Computed values

| formula | space group | case | functional | remark | defect formation enthalpy ΔHf [eV] |
|---|---|---|---|---|---|
| Zn7S6Se | #8 | V_{Zn} (q = 0) center (site 3 of 7), 28-atom cell, chemical potentials of the pure elements | HSE06 | doubtful: it includes the strain energy of another functional's geometry | 5.3 |
| eldfellite (NaFeS2O8) | - | Fe_{S} (q = 0) center, 36-atom cell, chemical potentials of the pure elements | LDA | not the ground state; doubtful: it includes the strain energy of another functional's geometry | 3.2 |
| KLaSiSe4 | #4 | V_{Se} (q = 0) center (site 2 of 4), 28-atom cell, chemical potentials of the pure elements | HSE06 | - | 2.5 |
| HfTa5W6 | #12 | V_{W} (q = 0) center (14-fold site), 24-atom cell, chemical potentials of the pure elements | HSE06 | doubtful: it includes the strain energy of another functional's geometry | 3.0 |
| TaW3S7Se | #8 | S_{i} (q = 0) center, 24-atom cell, chemical potentials of the pure elements | HSE06+D3(BJ) | doubtful: it includes the strain energy of another functional's geometry | 2.0 |
| Sn3Si4Ge7 | #146 | V_{Si} (q = 0) center (site 1 of 2), 28-atom cell, chemical potentials of the pure elements | r2SCAN | - | 2.9 |
| Ca6AgGa5 | Cmmm | neutral Ca interstitial, 36-atom cell, from the pure elements | r2SCAN+rVV10 | doubtful | 2.1 |
| HfTi2In | #123 | Hf_{In} (q = 0) center, 32-atom cell, chemical potentials of the pure elements | r2SCAN | - | 1.1 |
| Zr4NbCN4 | #160 | V_{N} (q = 0) center (site 1 of 4), 30-atom cell, chemical potentials of the pure elements | HSE06 | doubtful: it includes the strain energy of another functional's geometry | 3.1 |
| Sr2FeAs2O6 | C2/m | neutral Sr vacancy, 33-atom cell, from the pure elements | r2SCAN | - | 3.6 |
| Sb6STe8 | - | V_{Te} (q = 0) center (site 2 of 3) in a sheet, 30-atom cell, chemical potentials of the pure elements | LDA | doubtful: it includes the strain energy of another functional's geometry | 2.4 |
| Cd6SSe4Te | #8 | H_{i} (q = 0) center, 36-atom cell, chemical potentials of the pure elements | r2SCAN | - | 1.8 |
| SrMg8Ir4 | #139 | V_{Ir} (q = 0) center, 52-atom cell, chemical potentials of the pure elements | MACE-MPA-0 (machine-learned potential) | doubtful: the cell's symmetry or starting geometry may have kept it from a lower structure | 1.8 |
| Zr5AlC2 | P-6m2 | neutral Al vacancy, 32-atom cell, from the pure elements | PBEsol | - | 2.6 |
| WMo3S2Te6 | Imm2 | neutral W interstitial, 24-atom cell, from the pure elements | optB86b-vdW | doubtful: it includes the strain energy of another functional's geometry | 3.9 |
| Sc3Ru2Au | #123 | C_{i} (q = 0) center, 24-atom cell, chemical potentials of the pure elements | HSE06 | doubtful: it includes the strain energy of another functional's geometry | 0.6 |
| USbTe | #129 | V_{Te} (q = 0) center, 24-atom cell, chemical potentials of the pure elements | r2SCAN | doubtful: it includes the strain energy of another functional's geometry | 3.5 |
| NbMo3S4Se4 | P-6m2 | neutral Se vacancy (next to 3 Mo), 36-atom cell, from the pure elements | MS-PBEl | doubtful: it includes the strain energy of another functional's geometry | 2.7 |
| Ba2LaTi2O7 | #139 | V_{O} (q = 0) center (site 2 of 3), 24-atom cell, chemical potentials of the pure elements | PBEsol | - | 6.0 |
| Ba2LaCu5S6 | #12 | V_{S} (q = 0) center (3-fold site), 42-atom cell, chemical potentials of the pure elements | PBEsol | - | 3.0 |
| ThAsS | #129 | V_{As} (q = 0) center, 24-atom cell, chemical potentials of the pure elements | r2SCAN | doubtful | 1.4 |
| V6PdAl | #200 | Vac_{Pd} (q = 0) center, 32-atom cell, chemical potentials of the pure elements | vdW-DF2 | doubtful: it includes the strain energy of another functional's geometry | 2.3 |
| GaAl3As4 | P3m1 | neutral As vacancy (site 4 of 8), 64-atom cell, from the pure elements | PBEsol | - | 3.6 |
| ordered Ga0.75Al0.25P0.5Sb0.5 | #5 | V_{Sb} (q = 0) center, 32-atom cell, chemical potentials of the pure elements | PBEsol | - | 2.8 |
| FeWO4Cl | #129 | Cl_{i} (q = 0) center, 28-atom cell, chemical potentials of the pure elements | r2SCAN+rVV10 | not the ground state | 2.0 |
| Be17Hf2 | #166 | V_{Hf} (q = 0) center, 38-atom simulation cell, Be-rich chemical potentials | HSE06 | doubtful: it includes the strain energy of another functional's geometry | 2.7 |
| BaHfAs2 | #166 | Hf_{Ba} (q = 0) center, 28-atom cell, chemical potentials of the pure elements | PBEsol | - | 1.9 |
| PtAu8Ag6 | #148 | Pt_{Au} (q = 0) center (next to 5 Ag, 7 Au and 1 Pt), 30-atom cell, chemical potentials of the pure elements | PBEsol | - | 0.2 |
| Hf3Rh2CuGaAl2 | #8 | Hf_{Rh} (q = 0) center, 27-atom cell, chemical potentials of the pure elements | r2SCAN | - | 4.1 |
| TiNb3C2N2 | I4/mmm | neutral N interstitial, 32-atom cell, from the pure elements | HSE06 | doubtful: it includes the strain energy of another functional's geometry | 3.2 |
| Ni3Au3InSn5 | #156 | V_{Ni} (q = 0) center (site 2 of 3), 36-atom cell, chemical potentials of the pure elements | PBEsol | - | 0.7 |
| Nb14WMn | #123 | Mn_{Nb} (q = 0) center (site 4 of 5), 32-atom cell, chemical potentials of the pure elements | PBEsol | - | 0.0 |